Calculated properties

| crystal | space group | case | theory | net spin moment of the cell [μB] | largest spin moment on one atom [μB] |
|---|---|---|---|---|---|
| magnesium fluoride | Pa-3, #205 | copper-on-magnesium substitution (Cu_Mg), 25% Cu substitution | PBE | 1 | 0.747 |
| H12CrN4Cl2I | C2/m | Se substituting for Cl, 1 in 4 | PBE | 5 | 2.783 |
| AuFeCr2Te6 | R3 | neutral Cr vacancy (7-fold site), 30-atom cell | HSE06 | 21.62 | 3.525 |
| tetragonal zircon bismuth vanadate | - | neutral vacancy on the bismuth sublattice (v_Bi), 36 atoms per supercell | PBE+U | 2.922 | 0.374 |